{"formula": "Ca3GeO", "sg": "Pnma", "case": "O 1s core level, reference: IrO2, in space group 136", "xc": "r²SCAN", "BE relative to the VBM [eV]": 530.54, "BE shift [eV]": 0.54, "initial-state contribution to the core-level shift [eV]": -0.55, "core-level shift due to final-state effects [eV]": 1.09}
{"formula": "hexagonal Al5C3N", "sg": "P6_3mc, No. 186", "case": "nitrogen 1s core state, reference: TiN, in space group 225", "xc": "r²SCAN", "BE relative to the VBM [eV]": 396.91, "BE shift [eV]": -0.26, "initial-state contribution to the core-level shift [eV]": -1.27, "core-level shift due to final-state effects [eV]": 1.01}
{"formula": "tetragonal BaSeS2", "sg": "P-42_1m, No. 113", "case": "sulfur 2p core state, reference: 2H-TaS2, in space group 194", "xc": "r²SCAN", "BE relative to the VBM [eV]": 161.08, "BE shift [eV]": 0.27, "initial-state contribution to the core-level shift [eV]": -0.22, "core-level shift due to final-state effects [eV]": 0.49}
{"formula": "rhombohedral Ge4TeSe3", "sg": "R3m, No. 160", "case": "selenium 3d core state, reference: 2H-NbSe2, in space group 194", "xc": "r²SCAN", "BE relative to the VBM [eV]": 54.24, "BE shift [eV]": 1.14, "initial-state contribution to the core-level shift [eV]": 1.12, "core-level shift due to final-state effects [eV]": 0.02}
{"formula": "tetragonal GeS2", "sg": "I-42d, No. 122", "case": "sulfur 2p3/2 core state", "xc": "HSE", "BE relative to the VBM [eV]": 160.25}
{"formula": "perovskite YGaO3", "sg": "Pnma, No. 62", "case": "gallium 2p core state, reference: gallium, in space group 64", "xc": "r²SCAN", "BE relative to the VBM [eV]": 1114.93, "BE shift [eV]": -1.47, "initial-state contribution to the core-level shift [eV]": -3.53, "core-level shift due to final-state effects [eV]": 2.06}
{"formula": "delafossite CuGaO2", "sg": "R-3m", "case": "O 1s core level, reference: IrO2, in space group 136", "xc": "r²SCAN", "BE relative to the VBM [eV]": 530.46, "BE shift [eV]": 0.46, "initial-state contribution to the core-level shift [eV]": -0.98, "core-level shift due to final-state effects [eV]": 1.44}
{"formula": "Gd3GaO6", "sg": "Cmc21", "case": "O 1s core level", "xc": "HSE", "BE relative to the VBM [eV]": 526.35}
{"formula": "orthorhombic GaAlN2", "sg": "Pmc2_1, No. 26", "case": "gallium 2p core state, reference: gallium, in space group 64", "xc": "r²SCAN", "BE relative to the VBM [eV]": 1115.36, "BE shift [eV]": -1.04, "initial-state contribution to the core-level shift [eV]": -2.62, "core-level shift due to final-state effects [eV]": 1.57}
{"formula": "orthorhombic MgB4", "sg": "Pnma, No. 62", "case": "magnesium 2p core state, reference: magnesium, in space group 194", "xc": "r²SCAN", "BE relative to the VBM [eV]": 51.21, "BE shift [eV]": 1.71, "initial-state contribution to the core-level shift [eV]": 0.73, "core-level shift due to final-state effects [eV]": 0.98}
{"formula": "hexagonal Eu7Cl2F12", "sg": "P-6, No. 174", "case": "chlorine 2p3/2 core state", "xc": "HSE", "BE relative to the VBM [eV]": 199.73}
{"formula": "tetragonal Ag2MgSnS4", "sg": "I-4, No. 82", "case": "silver 3d core state, reference: silver, in space group 225", "xc": "r²SCAN", "BE relative to the VBM [eV]": 367.14, "BE shift [eV]": -1.16, "initial-state contribution to the core-level shift [eV]": -2.15, "core-level shift due to final-state effects [eV]": 0.99}
{"formula": "hexagonal KAs4O6Br", "sg": "P6/mmm, No. 191", "case": "bromine 3d5/2 core state", "xc": "HSE", "BE relative to the VBM [eV]": 65.77}
{"formula": "orthorhombic ZnBe2S3", "sg": "Fdd2, No. 43", "case": "zinc 2p core state, reference: zinc, in space group 194", "xc": "r²SCAN", "BE relative to the VBM [eV]": 1020.83, "BE shift [eV]": -0.97, "initial-state contribution to the core-level shift [eV]": -2.19, "core-level shift due to final-state effects [eV]": 1.22}
{"formula": "FeSi2", "sg": "Cmce", "case": "Fe 2p core level, reference: LaFePO, in space group 129", "xc": "r²SCAN", "BE relative to the VBM [eV]": 707.08, "BE shift [eV]": 0.28, "initial-state contribution to the core-level shift [eV]": -0.07, "core-level shift due to final-state effects [eV]": 0.34}
{"formula": "orthorhombic Ti3SnO8", "sg": "Immm, No. 71", "case": "oxygen 1s core state", "xc": "HSE", "BE relative to the VBM [eV]": 526.73}
{"formula": "cinnabar-type HgSe", "case": "selenium 3d core state, reference: 2H-NbSe2, in space group 194", "xc": "r²SCAN", "BE relative to the VBM [eV]": 53.34, "BE shift [eV]": 0.24, "initial-state contribution to the core-level shift [eV]": 0.00, "core-level shift due to final-state effects [eV]": 0.24}
{"formula": "C40 CrSi2", "sg": "P6222", "case": "Cr 2p core level, reference: chromium, in space group 229", "xc": "r²SCAN", "BE relative to the VBM [eV]": 574.01, "BE shift [eV]": -0.25, "initial-state contribution to the core-level shift [eV]": -0.44, "core-level shift due to final-state effects [eV]": 0.19}
{"formula": "orthorhombic BaLu2O4", "sg": "Pnma, No. 62", "case": "barium 3d core state, reference: barium, in space group 229", "xc": "r²SCAN", "BE relative to the VBM [eV]": 778.02, "BE shift [eV]": -2.48, "initial-state contribution to the core-level shift [eV]": -4.18, "core-level shift due to final-state effects [eV]": 1.70}
{"formula": "tetragonal MgV2O4", "sg": "I4_1/a, No. 88", "case": "vanadium 2p3/2 core state", "xc": "HSE", "BE relative to the VBM [eV]": 511.13}
{"formula": "orthorhombic WMoS4", "sg": "Amm2, No. 38", "case": "tungsten 4f core state, reference: tungsten, in space group 229", "xc": "r²SCAN", "BE relative to the VBM [eV]": 32.23, "BE shift [eV]": 0.83, "initial-state contribution to the core-level shift [eV]": 0.57, "core-level shift due to final-state effects [eV]": 0.27}
{"formula": "hexagonal Zn2Mo3O8", "sg": "P6_3mc, No. 186", "case": "zinc 2p core state, reference: zinc, in space group 194", "xc": "r²SCAN", "BE relative to the VBM [eV]": 1020.31, "BE shift [eV]": -1.49, "initial-state contribution to the core-level shift [eV]": -3.31, "core-level shift due to final-state effects [eV]": 1.81}
{"formula": "monoclinic Cu2CdSiSe2S2", "sg": "C2, No. 5", "case": "cadmium 3d core state, reference: cadmium, in space group 194", "xc": "r²SCAN", "BE relative to the VBM [eV]": 405.27, "BE shift [eV]": 0.07, "initial-state contribution to the core-level shift [eV]": -0.86, "core-level shift due to final-state effects [eV]": 0.93}
{"formula": "Ag2In2TeS3", "sg": "C2", "case": "Te 3d5/2 core level", "xc": "HSE", "BE relative to the VBM [eV]": 568.92}